{"formula": "unimolecular decomposition of AlH2(OSiH3)(g) to AlH(OSiH3)(g) and H(g)", "xc": "r2SCAN-D4//ωB97X-D3(BJ)", "remark": "not checked against measurements", "bond dissociation energy (BDE) at 0 K [eV]": 3.40}
{"formula": "structural model 2 of the Si(001)/SiO2 interface", "case": "Si dangling bond (backed by three Si, a centre of the Pb family) near the interface, 1.2 Å into the Si from interface 2, total charge 0, reaction: Si-H + HF → Si-F + H2", "xc": "HSE06", "remark": "one path at one site in one model; more than one step, with one saddle converged; not checked against measurements", "barrier for the forward reaction [eV]": 1.65}
{"formula": "beta-Ga2O3", "case": "Cu substitutional on Ga, charge -1, spin 1/2, on the Ga site with 6 O at a mean 2.00 Å, about C1 symmetry, nucleus: Ga with 4 O at 1.82 to 1.88 Å, 3.32 Å from the atom with the most spin, mean of 2 alike", "xc": "DD-PBE0 on HSE06 geometries", "remark": "the isotropic part lacks core polarization", "A_iso(⁶⁹Ga) [MHz]": 12.0, "dipolar hyperfine coupling T(⁶⁹Ga) (A∥ = A_iso + 2T) [MHz]": 1.50}
{"formula": "gas-phase dissociative ionization e⁻ + Sb(SiMe3)3 → Sb(SiMe3)2 + SiMe3⁺ + 2 e⁻", "xc": "r2SCAN-D4//ωB97X-D3(BJ)", "remark": "not checked against measurements", "thermodynamic energy threshold E_thr at 0 K [eV]": 8.85}